Computed values

Q: What does HSE06 on r²SCAN+rVV10 geometries give for Ti-site co-substituted α-PbO₂-type TiO₂ (1 La + 1 P, 8-f.u. cell) (lowest arrangement found, stress-free, space group P1) (remark: not checked against measurements; the α-PbO2-type cell is probably only metastable; the α-PbO2-type cell is partly reconstructed; the α-PbO2-type cell's phonons weren't tested)?
A: The calculated band gap is 4.47 eV.

Q: What does transition-state theory on rev-vdW-DF2//r²SCAN+rVV10 (no better than guessing on published processes) give for the initial uptake of tricarbonyl(trimethylenemethane)ruthenium after the inhibitor (dimethylamino)trimethylsilane (100 Pa; a layer with a one-molecule gap in each cell wherever it stays) on pair of bare Ru(0001) and, as its reference, amorphous SiO₂ with 4.1 OH/nm² (precursor at 10 Pa) (remark: this method missed its lab check on sticking probabilities; first steps on ideal surfaces, not a film's selectivity; one patch of a glass that a learned potential made; the limits are for a further step that takes 1 s or no time; the reference surface relaxed to a lower form; the slab has a lower form; this approach missed its lab check on selectivity; uptake on Ru(0001) may be too high; uptake on SiO2 is rough)?
A: The lower limit of log10 of the uptake rate on Ru(0001) over that on SiO2 (250 °C) is 16.8 and the upper limit of log10 of the uptake rate on Ru(0001) over that on SiO2 (250 °C) is 19.3.

Task: estimate the ωB97M-V//r²SCAN+rVV10 result for BuSH adsorbed on 4H-SiC(0001), with one OH on each top Si atom (coverage 1.02 per nm², intact) (remark: not checked against measurements; an idealized termination).
Answer: adsorption energy (negative if bound) -0.57 eV

Q: What does HSE06 on r²SCAN geometries give for an O atom (bonded to 1 In and 2 Ga; 3.49 Å from the defect) at interstitial H (charge -1; as a hydroxyl; nearest metals Ga at 2.4 Å, Zn at 2.6 Å, In at 2.8 Å, Ga at 3.1 Å and Zn at 3.3 Å) in non-crystalline InGaZnO₄ (remark: such values missed their lab check; a learned potential made the glass; metals trap two of the electrons, and in HSE06 such forms are almost never as stable as charge +1; includes a lasting rearrangement of the glass)?
A: The quadrupole coupling C_Q of ¹⁷O is 5.69 MHz.